| Formula | Space group | Case | Method | Cohesive energy E_coh [eV per atom] |
|---|---|---|---|---|
| Th3P4-type La3Se4 | - | - | r2SCAN meta-GGA | 5.43 |
| OsSb2 | Pnnm | - | r2SCAN meta-GGA | 4.42 |
| pyromorphite (Pb5P3O12Cl) | - | - | r²SCAN+rVV10 | 5.03 |
| pyrite-type MnTe2 | - | - | r2SCAN meta-GGA | 3.00 |
| CoPS3 | C2/m | - | r2SCAN meta-GGA | 3.75 |
| Sr2SnS3F2 | Pnma | - | r²SCAN+rVV10 | 4.76 |
| Na6Si3OS8 | P2_1/c | - | r2SCAN meta-GGA | 3.99 |
| C14 Fe2Sc | - | on the r2SCAN structure | RPA | 4.32 |
| Fe2LuO4 | R-3m | - | r2SCAN meta-GGA | 5.91 |
| defect chalcopyrite Ga2HgS4 | - | - | r2SCAN meta-GGA | 3.24 |
| Sn3MgCs2Se8 | P2_12_12_1 | - | r2SCAN meta-GGA | 3.25 |
| Cr2K3P3S12 | P2_1/c | - | r²SCAN+rVV10 | 3.78 |